* AgPt2Mo [P4/mmm]: r2SCAN volume 15.7 Å³ per atom
* KGdBeS3 [Cmcm]: r2SCAN volume 24.0 Å³ per atom